DFT results

[r2SCAN+rVV10//rev-vdW-DF2] Me-amd loss from adsorbed Al(Me-amd)(CH₃) on Al-terminated Ni₂Al₃(10-11), giving adsorbed Al(CH₃) and adsorbed Me-amd, Me-amd: N,N'-dimethylacetamidinate (remark: this method puts whole depositions too far uphill): reaction energy (each species adsorbed separately) = -0.04 eV
[RPBE//r2SCAN+rVV10] (111) surface of germanium with one H atop every top-layer Ge atom, etch step (*Ge)Si(OH)3 + H(g) → *Ge• + SiH(OH)3(g) (H• breaking the last Si-Ge back bond, from the Si side), 1.25 nm² slab cell (remark: not checked against measurements): reaction energy (from the separated reactants to the separated products) = -1.67 eV, reaction energy (from the separated reactants to the adsorbed products, before desorption) = -1.54 eV, desorption energy of the gaseous product = -0.13 eV
[r2SCAN+rVV10//rev-vdW-DF2] reaction HfHCp(NH)Cl* → HfHCpCl* + NH* on Hf/N-terminated HfN(100) (remark: this method puts whole depositions too far uphill): reaction energy (each species adsorbed separately) = 1.40 eV
[optB88-vdW//rev-vdW-DF2] the reaction Al(Me-amd)(C2H5)* → Al(C2H5)* + Me-amd* on Al/Cu-terminated θ-CuAl2(101), Me-amd: N,N'-dimethylacetamidinate (remark: this method puts whole depositions too far uphill): reaction energy (each species adsorbed separately) = 0.35 eV
[RPBE//r2SCAN+rVV10] RuAl(110) with 1.0 F per nm² on its terrace, etch step *RuF4 + *F → RuF5(g) (the Ru is an adatom, and takes F from the terrace), 1.00 nm² slab cell (remark: not checked against measurements; its electronic state is in doubt; r2SCAN+rVV10's magnetism here may be an artefact): reaction energy (to the adsorbed product in its lowest form found) = 0.81 eV
[RPBE//rev-vdW-DF2] the reaction SiH2I2* → SiH2I* + I* on Si-terminated CoSi2(111) precovered with 1.8 PF3 per nm², 1.12 nm² cell (remark: not checked against measurements): reaction energy (each species adsorbed separately) = -0.85 eV
[HSE06-D3(BJ)//r2SCAN+rVV10] GaN (10-10) (clean, 1 Si in nearest like top-layer site not bonded to reaction site), reaction NH3(g) → NH2* + H* (dissociative adsorption; NH2 goes to the Ga atom and H to the N atom) at two bonded surface atoms (bare Ga and bare N), in-plane supercell area 1.32 nm² (remark: not checked against measurements): reaction energy (from the separated reactants to the product) = -2.13 eV
[r2SCAN on r2SCAN+rVV10 geometries] Zn₂SiO₄ with an amorphous structure, reaction Si-O + HCl → Si-Cl + H-O of one molecule with one Si-O bond, avg. over 3 typical bond sites (remark: the same calculation in r2SCAN+rVV10 missed its lab check on reaction energies; a learned potential made the glass; the search is unsure in glasses with a metal; many such bonds gave no path; at some sites the attacked bond doesn't fully break; at some sites it includes a lasting rearrangement of the glass): reaction energy (from the free gas and the empty glass, negative if favourable) = 1.93 eV
[r2SCAN+rVV10//rev-vdW-DF2] the reaction HCl* + O* → OH* + Cl* on Ni(111) (remark: not checked against measurements): reaction energy (each species adsorbed separately) = -1.93 eV
[r2SCAN+rVV10//rev-vdW-DF2] bimolecular surface step between Rh(acac)* and H* on Rh(100) that yields Rh* + Hacac*, Hacac: acetylacetone (enol), acac: acetylacetonate (remark: this method puts whole depositions too far uphill): reaction energy (each species adsorbed separately) = 0.17 eV
[r2SCAN+rVV10//rev-vdW-DF2] breakdown of CHCHO already adsorbed on iridium (100) into HCO* and CH* (remark: not checked against measurements): reaction energy (each species adsorbed separately) = -0.67 eV
[optB88-vdW//rev-vdW-DF2] surface reaction CH₃OH_ads → CH₃_ads + OH_ads on Ru(0001) with a Cl precoverage of 5.9 × 10¹⁴ atoms/cm², slab cell with a surface area of 1.02 nm² (remark: not checked against measurements): reaction energy (each species adsorbed separately) = -0.05 eV